Simulation summary

When one impact of a neutral 25 eV Ar atom on amorphous SiO2 covered with Si-CH3 at 4.1 per 100 Å² (normally incident, offset 0.1 Å from the centre of the widest interatomic gap at the top, straight-line path 1.83 Å from one O 1.7 Å below the top and 1.53 Å from a second O 2.5 Å below the top, Ts = 0 K, depth positive into the host from its highest atom, negative above) is calculated with r2SCAN molecular dynamics (remark: one trajectory, not a mean; a learned potential made the glass), the depth of the incident particle at 1.2 fs is -1.79 Å, the depth of the incident particle at 7.1 fs is -1.14 Å, the depth of the incident particle at 13 fs is -0.50 Å, the depth of the incident particle at 19 fs is 0.15 Å, the depth of the incident particle at 25.2 fs is 0.80 Å and the depth of the incident particle at 31.7 fs is 1.43 Å.